Simulation summary

A neutral Nb-site vacancy in cubic Mg$_{4}$AlNbO$_{8}$ in F$\bar{4}$3m, #216 (56-atom supercell) was studied in r2SCAN meta-GGA, where its average outward relaxation of the first-neighbor shell around the defect equals 0.304 Å and its largest host-atom relaxation distance equals 0.304 Å.
Within DFT (PBEsol), a neutral Rb-site vacancy in rhombohedral RbEuO$_{2}$ in R$\bar{3}$m, #166 (28-atom supercell) is found to have an average outward relaxation of the first-neighbor shell around the defect of 0.091 Å and a largest host-atom relaxation distance of 0.108 Å.
A neutral Se-on-Mo antisite (site 1 of 3) in NbMo3S4Se4 in Pmm2 (24-atom cell) was studied in r2SCAN+D3(BJ), where its average outward relaxation of the first-neighbor shell around the defect equals 0.102 Å and its largest host-atom relaxation distance equals 0.209 Å.
A neutral Ta-site vacancy in orthorhombic HfTa$_{2}$C$_{2}$ in Immm, #71 (35-atom supercell) was studied in r2SCAN meta-GGA, where its average outward relaxation of the first-neighbor shell around the defect equals 0.058 Å and its largest host-atom relaxation distance equals 0.101 Å.
Within r2SCAN meta-GGA, a neutral In-on-Sb antisite (site 6 of 6) in InGaAl4Sb6 in Pm (48-atom cell) is found to have an average outward relaxation of the first-neighbor shell around the defect of -0.026 Å and a largest host-atom relaxation distance of 0.093 Å.
A neutral Ga-site vacancy in orthorhombic La$_{5}$Pd$_{2}$Ga in Fmmm, #69 (32-atom supercell) was studied in r2SCAN meta-GGA, where its average outward relaxation of the first-neighbor shell around the defect equals 0.097 Å and its largest host-atom relaxation distance equals 0.317 Å.
Within r2SCAN meta-GGA, a neutral Al vacancy in In2AlN3 in P63mc (48-atom cell) is found to have an average outward relaxation of the first-neighbor shell around the defect of 0.353 Å and a largest host-atom relaxation distance of 0.353 Å.
A neutral Ag-on-Cu antisite (site 2 of 3) in orthorhombic AgCu$_{7}$ in Cmmm, #65 (32-atom supercell) was studied in r2SCAN meta-GGA, where its average outward relaxation of the first-neighbor shell around the defect equals 0.055 Å and its largest host-atom relaxation distance equals 0.069 Å.